Q: What does hybrid DFT (HSE06) give for a Zr monovacancy (V(Zr)) in monoclinic ZrO2 in P21/c (charge -3, spin 1/2, about C1 symmetry, nucleus: Zr with 7 O at 1.96 to 2.32 Å, 4.68 Å from the atom with the most spin) (remark: this charge is never the stable one; the isotropic part is numerically unsure by about 3 MHz; the isotropic part lacks core polarization)?
A: The isotropic ⁹¹Zr hyperfine coupling a is -1.51 MHz.

Task: estimate the PBEsol on HSE06 geometries result for a hafnium–oxygen divacancy (V(Hf)–V(O)) in ordered Hf0.5Zr0.5O2 in Pc (polar orthorhombic phase, Hf and Zr in alternate (001) planes, charge -3, spin 1/2, on the O site with 2 Hf and 1 Zr at a mean 2.11 Å, about C1 symmetry, nucleus: Zr with 6 O at 2.02 to 2.28 Å, with the most spin) (remark: hardly checked against measurements for such a metal; much of the isotropic part may be the PAW potential's error; the isotropic part is numerically unsure by about 3 MHz; the orbital term is left out, and may be large; the isotropic part lacks core polarization).
Answer: isotropic ⁹¹Zr hyperfine coupling a -123 MHz